Simulation summary

- (112̄0)-oriented ordered ScSe₀.₅S₀.₅ surface (space group R3m), 7.3 Å slab: r²SCAN vacuum work function 3.25 eV
- Bi₃InSb₂Te₉ (space group Cm): HSEsol+SOC theoretical lowest direct bandgap 0.337 eV
- K2MnHgCl6 (space group P-1), (110) surface, 3.6 Å film: r²SCAN (remark: not the ground state) ionisation energy 5.25 eV
- TiPt₂S₂Se₄ (space group P3̄m1): r²SCAN density of electronic states g(E) within roughly 0.4 eV on either side of the Fermi level 0.300 states/eV per atom
- LaCoPdSb2 (space group P4/nmm), (110) surface, 9.0 Å film: HSE (remark: doubtful: it includes the strain energy of another functional's geometry) specific surface energy 1.06 J m⁻²
- Hf₁₀In₃Sb₃ (space group P6̄2m), neutral C in an interstitial position, 32 atoms per supercell: HSE density of electronic states g(E) within roughly 0.4 eV on either side of the Fermi level 0.441 states/eV per atom
- PdAuSnSb, (112̄0) slab, slab thickness of about 8 Å: r²SCAN vacuum work function 4.68 eV
- Li2MgZrSe4 (space group P2/m): r²SCAN directionally averaged hole effective mass (harmonic mean) 0.474 m_e, G_Hill 30.70 GPa, VRH Young's modulus 76.02 GPa, ν (Hill average) 0.238, polycrystalline longitudinal elastic wave velocity v_l 4.474 km/s, transverse acoustic velocity v_T in polycrystalline form 2.623 km/s